Calculated properties

crystal; symmetry; system; method; result
In2GaAlO6; #187; (0001) in-plane biaxial strain of +2%; DFT-PBE; "energy difference ΔE with respect to the unstrained lattice 7.969 meV/atom; direction-averaged in-plane stress σip (positive for tension) 5.266 GPa"
WMoSeSTe2; #156; +1.6% axial strain along [11-20] at fixed cross-section; DFT (LDA); effective mass of electrons 0.87 m_0